L12 Pt3Ag [Pm-3m], +1% uniaxial strain along [110] by hybrid DFT (HSE06) (remark: doubtful) => density of states within about 0.2 eV of the Fermi level 0.641 states/eV per atom
HfTiN2 [P-3m1] by SevenNet-0 (machine-learned potential) => bulk modulus 279 GPa
TaVNbRu intermetallic [P4mm, no. 99] by DFT (r2SCAN) => energy of formation -0.24 eV per atom
Mg1 O6 Se1 Sn1 [P312, no. 149] by r2SCANh => calculated smallest direct gap 3.478 eV
Be1 Br1 I3 Zn1 [P1, no. 1] by r2SCAN+D3(BJ) => volume 35.0 Å³ per atom
Ca2LaTaO6 [C2/m] by DD-r2SCANH => calculated band gap 5.96 eV
ordered Mg0.5Cd0.5O [R-3m, no. 166] by hybrid DFT (HSE06) => calculated smallest direct gap 3.397 eV
W2B [I4/mcm], +0.75% biaxial strain in the (110) plane by OFR2 => density of states within about 0.2 eV of the Fermi level 0.559 states/eV per atom, energy relative to the unstrained cell 2.378 meV/atom, mean in-plane stress, positive in tension 4.519 GPa
rhombohedral Al4C3 [R-3m], -1.5% uniaxial strain along [1-100], other dimensions held by DFT-PBEsol => energy relative to the unstrained cell 2.866 meV/atom, uniaxial stress, positive in tension -5.150 GPa
zinc silicon diarsenide (ZnSiAs2) [I-42d, no. 122], at the lattice parameters of ZnSiP2 by DFT-PBEsol => lowest optical phonon at the zone centre (negative if imaginary) 38.87 cm⁻¹
ordered Hf0.5Ti0.5Nb4 [Cmmm, no. 65], +4.5% equibiaxial strain in (010) by PET-MAD-S 1.6 (machine-learned potential) => volume 19.1 Å³ per atom
TaMoPd10 intermetallic [C2/m, no. 12] by DFT (r2SCAN) => lowest optical phonon at the zone centre (negative if imaginary) 72.57 cm⁻¹
LuScS2BrCl [Pmm2] by SCAN+rVV10 => volume 25.3 Å³ per atom
BaSrGa2Al2 intermetallic [P4mm, no. 99] by DFT-PBEsol => elastic constant C44 26.10 GPa, Drude plasma energy (mean over directions) 2.519 eV, Drude plasma energy (in the basal plane) 2.947 eV, Drude plasma energy (along c) 1.290 eV, resistivity times mean free path, ρλ (mean over directions) 46.89 10⁻¹⁶ Ω m², resistivity times mean free path, ρλ (in the basal plane) 35.80 10⁻¹⁶ Ω m²
Al1 Na1 P2 S5 Se1 [P1, no. 1] by HSE06+D3 => highest zone-centre vibration of the computed cell 578.8 cm⁻¹, energy of mixing from NaAlP2Se6 and NaAlP2S6 in the C2 structure 3.501 meV/atom
Al1 B1 P2 [R3m, no. 160], at 3 GPa by hybrid DFT (HSE06) => calculated band gap 1.18 eV
Cd4 Hg1 S4 Te1 [Imm2, no. 44] by DFT-PBEsol (remark: without LO-TO splitting) => top optical phonon 271 cm⁻¹
yttrium rhodium carbide YRhC2 [Amm2, no. 38], -2% [010] uniaxial strain by PET-MAD-S 1.6 (machine-learned potential) => volume 13.2 Å³ per atom
ScZrRuRh intermetallic [F-43m, no. 216] by AM05 (remark: doubtful) => mean Fermi velocity 4.058 10⁵ m/s
Al3 As1 P2 [Pmn2_1, no. 31] by DFT-PBEsol => calculated band gap 1.15 eV
ordered HfSe1.5Te0.5 [P3m1, no. 156], -0.75% [1-100] uniaxial strain by SOGGA => density of states within about 0.2 eV of the Fermi level 0.198 states/eV per atom
BaScSi [P4/nmm] by revTPSS => energy of formation -0.54 eV per atom
NbAg4 intermetallic [I4/m, no. 87], -3% equibiaxial strain in (001) by DFT-PBEsol => lowest optical phonon at the zone centre (negative if imaginary) 121.6 cm⁻¹
1T-hafnium(IV) sulfide [P-3m1, no. 164], +2% [1-100] uniaxial strain by r2SCAN+rVV10 => energy relative to the unstrained cell 3.882 meV/atom, uniaxial stress, positive in tension 2.823 GPa